{"formula": "MgCd5SSe2Te3", "sg": "Cm", "xc": "PBE", "mass density [g/cm³]": 5.032, "mean distance to the closest neighbouring atom [angstrom]": 2.675, "lattice constant a [angstrom]": 16.59, "unit-cell edge length b [angstrom]": 4.497, "lattice constant c [angstrom]": 10.65, "lattice angle β of the conventional cell [degrees]": 105.6}
{"formula": "AlInGaB₃N₃P₃", "sg": "P3, #143", "xc": "PBE", "mass density [g/cm³]": 4.182, "mean distance to the closest neighbouring atom [angstrom]": 1.798, "lattice constant a [angstrom]": 5.630, "lattice constant c [angstrom]": 5.481, "average distance from Al to its 3 nearest neighbors [angstrom]": 1.888, "average distance from In to its 3 nearest neighbors [angstrom]": 2.190}
{"formula": "SrAg2O2", "sg": "I41/amd", "xc": "PBEsol", "mass density [g/cm³]": 6.794, "mean distance to the closest neighbouring atom [angstrom]": 2.136, "lattice constant a [angstrom]": 5.595, "lattice constant c [angstrom]": 10.47, "average distance from Sr to its 6 nearest neighbors [angstrom]": 2.671}
{"formula": "ordered LiZnAs₀.₂₅P₀.₇₅", "sg": "P4̄3m, #215", "xc": "PBE", "mass density [g/cm³]": 3.887, "mean distance to the closest neighbouring atom [angstrom]": 2.504, "lattice constant a [angstrom]": 5.802, "average distance from As to its 8 nearest neighbors [angstrom]": 2.543, "average distance from P to its 8 nearest neighbors [angstrom]": 2.502}
{"formula": "ordered In₀.₅Ga₀.₁Al₀.₄As₀.₂Sb₀.₈", "sg": "C2, #5", "xc": "r2SCAN", "mass density [g/cm³]": 5.074, "mean distance to the closest neighbouring atom [angstrom]": 2.667, "lattice constant a [angstrom]": 6.268, "unit-cell edge length b [angstrom]": 31.25, "lattice constant c [angstrom]": 6.267, "lattice angle β of the conventional cell [degrees]": 90.16}
{"formula": "Ce₃ZrO₈", "sg": "Pm3̄m, #221", "xc": "PBEsol", "mass density [g/cm³]": 7.068, "mean distance to the closest neighbouring atom [angstrom]": 2.261, "lattice constant a [angstrom]": 5.316, "average distance from Ce to its 8 nearest neighbors [angstrom]": 2.324, "average distance from Zr to its 8 nearest neighbors [angstrom]": 2.240}
{"formula": "ordered Mg₀.₅Zn₀.₅Al₄HfN₆", "sg": "Cm, #8", "xc": "PBEsol", "mass density [g/cm³]": 5.042, "mean distance to the closest neighbouring atom [angstrom]": 1.911, "lattice constant a [angstrom]": 5.604, "unit-cell edge length b [angstrom]": 9.720, "lattice constant c [angstrom]": 10.04, "lattice angle β of the conventional cell [degrees]": 90.00}
{"formula": "Y7ScIn4N12", "sg": "I4/mmm", "xc": "r2SCAN", "mass density [g/cm³]": 6.490, "mean distance to the closest neighbouring atom [angstrom]": 2.369, "lattice constant a [angstrom]": 4.802, "lattice constant c [angstrom]": 28.73, "average distance from Sc to its 6 nearest neighbors [angstrom]": 2.366, "average distance from Y to its 6 nearest neighbors [angstrom]": 2.400}
{"formula": "ordered Cs₀.₇₅K₀.₂₅Br", "sg": "Im3̄m, #229", "xc": "PBE", "mass density [g/cm³]": 3.888, "mean distance to the closest neighbouring atom [angstrom]": 3.745, "lattice constant a [angstrom]": 8.649, "average distance from K to its 8 nearest neighbors [angstrom]": 3.745, "average distance from Cs to its 8 nearest neighbors [angstrom]": 3.745}
{"formula": "normal spinel MgIn₂O₄", "xc": "PBEsol", "mass density [g/cm³]": 5.890, "mean distance to the closest neighbouring atom [angstrom]": 2.076, "lattice constant a [angstrom]": 8.951, "average distance from Mg to its 4 nearest neighbors [angstrom]": 2.032, "experiment": "a = 8.83 Å (H1_1 (spinel type), diffraction)"}
{"formula": "ordered Ba₀.₅Sr₁.₅ZrSnO₆", "sg": "I4mm, #107", "xc": "PBEsol", "mass density [g/cm³]": 6.051, "mean distance to the closest neighbouring atom [angstrom]": 2.204, "lattice constant a [angstrom]": 5.828, "lattice constant c [angstrom]": 16.35, "average distance from Ba to its 12 nearest neighbors [angstrom]": 2.929, "average distance from Sr to its 12 nearest neighbors [angstrom]": 2.900}
{"formula": "Pd5Pt3GeSi7", "sg": "Pm", "xc": "PBEsol", "mass density [g/cm³]": 9.695, "mean distance to the closest neighbouring atom [angstrom]": 2.429, "lattice constant a [angstrom]": 5.580, "unit-cell edge length b [angstrom]": 7.074, "lattice constant c [angstrom]": 6.017, "lattice angle β of the conventional cell [degrees]": 90.08}